Computed values

crystal, symmetry, case, method, hole effective mass (harmonic mean over directions) [mₑ]
akimotoite (MgSiO3), R-3, at 3 GPa, GLLB-SC, 2.738